Simulation summary

According to harmonic transition-state theory on optB88-vdW//rev-vdW-DF2, the reaction Ir(MeCp)(chd)* + O* → Ir(chd)* + cyclo[C(CH3)(O)CHCHCHCH]* on Ir(211) (chd: 1,3-cyclohexadiene) (remark: the same calculation in rev-vdW-DF2 missed its lab check on barriers; the saddle is only one stage's, and another may be higher; a much lower path may exist; DFT didn't follow the whole path) has a log10 of the forward rate constant in s⁻¹ (200 °C, per site at unit coverages) of -25.7, a log10 of the forward rate constant in s⁻¹ (300 °C, per site at unit coverages) of -18.8, a log10 of the forward rate constant in s⁻¹ (400 °C, per site at unit coverages) of -14.0 and a log10 of the backward rate constant in s⁻¹ (300 °C, per site at unit coverages) of -22.3.
At the harmonic transition-state theory on optB88-vdW//rev-vdW-DF2 level, the reaction Rh(cod)(Cp)* → Rh(Cp)* + cod* on Rh(111) precovered with 5.1 O per nm² (1.57 nm² cell, cod: 1,5-cyclooctadiene) (remark: the same calculation in rev-vdW-DF2 missed its lab check on clean surfaces' barriers; DFT didn't follow the whole path; may be too fast, as any rise to the separated fragments isn't counted) shows a log10 of the forward rate constant in s⁻¹ (200 °C) of -2.8, a log10 of the forward rate constant in s⁻¹ (300 °C) of -0.2 and a log10 of the forward rate constant in s⁻¹ (400 °C) of 1.7.
According to harmonic transition-state theory on RPBE//rev-vdW-DF2, MoOF₄* + Si* -> MoOF₃* + SiF* on Mo (110) (remark: the saddle is mainly another motion than the bond's breaking) has a log10 of the forward rate constant in s⁻¹ (200 °C, per site at unit coverages) of 7.9, a log10 of the forward rate constant in s⁻¹ (300 °C, per site at unit coverages) of 8.8, a log10 of the forward rate constant in s⁻¹ (400 °C, per site at unit coverages) of 9.4 and a log10 of the backward rate constant in s⁻¹ (300 °C, per site at unit coverages) of -2.8.
At the harmonic transition-state theory on RPBE//rev-vdW-DF2 level, CH₂C(CH₂)CH₂O* + O* -> CH₂C(CH)CH₂O* + OH* on Ru (10-15) shows a log10 of the forward rate constant in s⁻¹ (200 °C, per site at unit coverages) of -7.4, a log10 of the forward rate constant in s⁻¹ (300 °C, per site at unit coverages) of -3.9, a log10 of the forward rate constant in s⁻¹ (400 °C, per site at unit coverages) of -1.3 and a log10 of the backward rate constant in s⁻¹ (300 °C, per site at unit coverages) of 1.1.
According to harmonic transition-state theory on r2SCAN+rVV10//rev-vdW-DF2, the reaction H2* → 2 H* on Al/Ni-terminated NiAl(110) precovered with 7.5 Cl per nm² (0.94 nm² cell) (remark: the same calculation in rev-vdW-DF2 missed its lab check on clean surfaces' barriers) has a log10 of the forward rate constant in s⁻¹ (200 °C) of 13.0, a log10 of the forward rate constant in s⁻¹ (300 °C) of 13.1, a log10 of the forward rate constant in s⁻¹ (400 °C) of 13.1, a log10 of the backward rate constant in s⁻¹ (300 °C, per site at unit coverages) of 7.5 and a log10 of the reaction probability per collision from the gas (300 °C, if the layer doesn't block it) of 0.0.
At the harmonic transition-state theory on RPBE//rev-vdW-DF2 level, CH₂NH₂* dissociation to CH₂* + NH₂* on Si-terminated TiSi₂ (C54) (111) shows a log10 of the forward rate constant in s⁻¹ (200 °C) of 0.8, a log10 of the forward rate constant in s⁻¹ (300 °C) of 3.0, a log10 of the forward rate constant in s⁻¹ (400 °C) of 4.6 and a log10 of the backward rate constant in s⁻¹ (300 °C, per site at unit coverages) of -1.0.
According to harmonic transition-state theory on rev-vdW-DF2, SiH₃* → SiH₂* + H* on the Mo/Si-terminated (110) surface of tetragonal MoSi₂ (remark: this method missed its lab check on barriers) has a log10 of the forward rate constant in s⁻¹ (200 °C) of 11.5, a log10 of the forward rate constant in s⁻¹ (300 °C) of 11.8, a log10 of the forward rate constant in s⁻¹ (400 °C) of 12.1 and a log10 of the backward rate constant in s⁻¹ (300 °C, per site at unit coverages) of 8.6.
According to harmonic transition-state theory on RPBE//rev-vdW-DF2, loss of one H atom from adsorbed NbH₂ to the surface, forming NbH* and H*, on Si-terminated NbSi₂(10-12) (remark: the surface itself rearranges) has a log10 of the forward rate constant in s⁻¹ (200 °C) of 8.9, a log10 of the forward rate constant in s⁻¹ (300 °C) of 9.7, a log10 of the forward rate constant in s⁻¹ (400 °C) of 10.2 and a log10 of the backward rate constant in s⁻¹ (300 °C, per site at unit coverages) of 10.0.
According to harmonic transition-state theory on RPBE//rev-vdW-DF2, loss of one H atom from adsorbed CH₃CH to the surface, forming CH₃C* and H*, on Si-terminated Mo₅Si₃(110) has a log10 of the forward rate constant in s⁻¹ (200 °C) of 7.6, a log10 of the forward rate constant in s⁻¹ (300 °C) of 8.5, a log10 of the forward rate constant in s⁻¹ (400 °C) of 9.2 and a log10 of the backward rate constant in s⁻¹ (300 °C, per site at unit coverages) of 6.3.
At the harmonic transition-state theory on optB88-vdW//rev-vdW-DF2 level, the NH₃* + I* -> NH₂* + HI* step on the Al-terminated θ-CuAl₂(001) slab (remark: the same calculation in rev-vdW-DF2 missed its lab check on barriers; the barrier may be too low, as DFT didn't follow the whole path; a lower minimum lies just before the saddle) shows a log10 of the forward rate constant in s⁻¹ (200 °C, per site at unit coverages) of -2.0, a log10 of the forward rate constant in s⁻¹ (300 °C, per site at unit coverages) of 0.9 and a log10 of the forward rate constant in s⁻¹ (400 °C, per site at unit coverages) of 2.9.
According to harmonic transition-state theory on RPBE//rev-vdW-DF2, C–H bond cleavage of C5H6* to C5H5* and H* over Al-terminated RuAl(100) has a log10 of the forward rate constant in s⁻¹ (200 °C) of 6.4, a log10 of the forward rate constant in s⁻¹ (300 °C) of 7.7, a log10 of the forward rate constant in s⁻¹ (400 °C) of 8.6, a log10 of the backward rate constant in s⁻¹ (300 °C, per site at unit coverages) of 4.5 and a log10 of the reaction probability per collision from the gas (300 °C) of -5.3.
According to harmonic transition-state theory on r2SCAN+rVV10//rev-vdW-DF2, the decomposition of adsorbed SiHOC(CH₃)(CHC(CH₃)(O)) to adsorbed acetylacetonate and adsorbed SiH on the silicon-terminated (011) surface of IrSi (indexed with b < a < c) (acac: acetylacetonate) (remark: the same calculation in rev-vdW-DF2 missed its lab check on barriers; a much lower path may exist) has a log10 of the forward rate constant in s⁻¹ (200 °C) of -1.1, a log10 of the forward rate constant in s⁻¹ (300 °C) of 1.7, a log10 of the forward rate constant in s⁻¹ (400 °C) of 3.6 and a log10 of the backward rate constant in s⁻¹ (300 °C, per site at unit coverages) of 8.6.